Simulation summary

short-circuited thin-film capacitor of (001)-oriented P4mm PbTiO3 contacted by the SrO planes of two SrRuO3(001) electrodes, 17 cation planes thick, ending in TiO2, cubic perovskite SrRuO3 strained to fit the film, abrupt single-domain model, with Nb in place of all the outermost cations at its top interface, polarized away from the top interface, reached by spontaneous reversal from the opposite polarity, planes counted from the interface that the polarization points away from / r2SCAN+rVV10 (remark: not checked against measurements) / mean Bader charge per cation in cation plane 7: 2.30 e / mean Bader charge per cation in cation plane 8: 1.43 e / mean Bader charge per cation in cation plane 9: 2.29 e / mean Bader charge per cation in cation plane 10: 1.43 e / mean Bader charge per cation in cation plane 11: 2.29 e / mean Bader charge per cation in cation plane 12: 1.43 e
short-circuited thin-film capacitor of (001)-oriented P4mm PbZr0.5Ti0.5O3 contacted by the SrO planes of two SrVO3(001) electrodes, 17 cation planes thick, ending in (Zr,Ti)O2, ordered alloy, cubic perovskite SrVO3 strained to fit the film, abrupt single-domain model, planes counted from the interface that the polarization points away from / r2SCAN+rVV10 (remark: not checked against measurements) / mean Bader charge per cation in cation plane 7: 2.47 e / mean Bader charge per cation in cation plane 8: 1.41 e / mean Bader charge per cation in cation plane 9: 2.47 e / mean Bader charge per cation in cation plane 10: 1.41 e / mean Bader charge per cation in cation plane 11: 2.47 e / mean Bader charge per cation in cation plane 12: 1.41 e
polar Pca2_1 Hf0.5Zr0.5O2(001) slab between the Ti faces of two TiN(111) electrodes shorted together, 8 cation planes thick, ordered alloy, rock-salt TiN strained to fit the film, abrupt single-domain model, polarization counted from cubic fluorite, with 1/2 O removed and 1/2 N added for each outermost cation at its top interface, polarized away from the top interface, planes counted from the interface that the polarization points away from / r2SCAN+rVV10 (remark: not checked against measurements; the film became distorted at an interface) / mean Bader charge per cation in cation plane 7: 2.54 e / mean Bader charge per cation in cation plane 8: 1.97 e
a shorted capacitor of polar (Pca21) ZrO2 (001) on Ti-ended TiN(111) and under Mo(110), 8 cation planes thick, rock-salt TiN and bcc Mo strained to fit the film, abrupt single-domain model, polarization counted from cubic fluorite, polarized toward the top interface, planes counted from the interface that the polarization points away from / r2SCAN+rVV10 (remark: not checked against measurements) / mean Bader charge per cation in cation plane 7: 2.67 e / mean Bader charge per cation in cation plane 8: 2.25 e
shorted FeCAP made of (001)-oriented Pca21 HfO2 and Mo(110) electrodes, 8 cation planes thick, bcc Mo strained to fit the film, abrupt single-domain model, polarization counted from cubic fluorite, with 1 O removed for each outermost cation at its top interface, polarized toward the top interface, planes counted from the interface that the polarization points away from / r2SCAN+rVV10 (remark: not checked against measurements) / mean Bader charge per cation in cation plane 7: 2.63 e / mean Bader charge per cation in cation plane 8: 1.83 e
Zr(0001)/w-ZnO(0001)/Zr(0001) junction in short circuit, 8 cation planes thick, hcp Zr strained to fit the film, single domain, planes counted from the interface that the polarization points away from / r2SCAN+rVV10 (remark: not checked against measurements; an interface reacted) / mean Bader charge per cation in cation plane 7: 0.84 e / mean Bader charge per cation in cation plane 8: -0.45 e
shorted capacitor of wurtzite Al0.67Sc0.33N (0001) on Pt(111) and under W-ended WN(0001), 8 cation planes thick, ordered alloy with zigzag chains of the rarer cation, fcc Pt and NiAs-type WN strained to fit the film, abrupt single-domain model, polarized away from the top interface, planes counted from the interface that the polarization points away from / r2SCAN+rVV10 (remark: not checked against measurements) / mean Bader charge per cation in cation plane 7: 2.23 e / mean Bader charge per cation in cation plane 8: 2.18 e
shorted MIM capacitor with a wurtzite Al0.67Sc0.33N(0001) dielectric and Mo(110) electrodes, 8 cation planes thick, ordered alloy with zigzag chains of the rarer cation, at -1% biaxial strain, bcc Mo strained to fit the film, abrupt single-domain model, planes counted from the interface that the polarization points away from / r2SCAN+rVV10 (remark: not checked against measurements; the electrode is strained by up to 5.3%) / mean Bader charge per cation in cation plane 7: 2.22 e / mean Bader charge per cation in cation plane 8: 2.00 e
a shorted capacitor of wurtzite Al0.67Sc0.33N (0001) between Ti-ended TiN(111) electrodes, 8 cation planes thick, ordered alloy with zigzag chains of the rarer cation, rock-salt TiN strained to fit the film, abrupt single-domain model, polarized from bottom to top, with one added H atom in the layer of cation plane 2 from the bottom, one per 55 Å², neutral cell, planes counted from the interface that the polarization points away from / r2SCAN+rVV10 (remark: not checked against measurements; the electrode is strained by up to 5.6%) / mean Bader charge per cation in cation plane 7: 2.22 e / mean Bader charge per cation in cation plane 8: 1.74 e
a shorted capacitor of polar (Pca21) Hf0.5Zr0.5O2 (001) between Ta-ended TaN(111) electrodes, 8 cation planes thick, ordered alloy, rock-salt TaN strained to fit the film, abrupt single-domain model, polarization counted from cubic fluorite, with 1/2 O added for each outermost cation at its top interface, polarized toward the top interface, planes counted from the interface that the polarization points away from / r2SCAN+rVV10 (remark: not checked against measurements; an electrode reconstructed) / mean Bader charge per cation in cation plane 7: 2.66 e / mean Bader charge per cation in cation plane 8: 2.42 e
(001)-oriented tetragonal PbZr0.5Ti0.5O3 film (P4mm) sandwiched between shorted oxygen-terminated RuO2(101) electrodes, 11 cation planes thick, ending in (Zr,Ti)O2, ordered alloy, rutile RuO2 strained to fit the film, abrupt single-domain model, planes counted from the interface that the polarization points away from / r2SCAN+rVV10 (remark: not checked against measurements; the electrode is strained by up to 5.5%; an electrode reconstructed) / mean Bader charge per cation in cation plane 7: 2.47 e / mean Bader charge per cation in cation plane 8: 1.40 e / mean Bader charge per cation in cation plane 9: 2.46 e / mean Bader charge per cation in cation plane 10: 1.36 e / mean Bader charge per cation in cation plane 11: 2.43 e